Calculated properties

1. InGaZnO4 (amorphous, low density, 4.75 g/cm³), O atom (bonded to 1 In, 1 Ga and 2 Zn; to 1 In, 1 Ga and 1 Zn without the defect; 3.09 Å from the defect) at interstitial H (charge -1; as H on metal; nearest metals Ga at 1.6 Å, In at 2.6 Å, Zn at 2.7 Å, In at 3.4 Å and Ga at 3.6 Å): HSE06 on r2SCAN geometries (remark: such values missed their lab check; a learned potential made the glass; usually not the lowest form at this charge) quadrupole coupling C_Q of ¹⁷O 3.00 MHz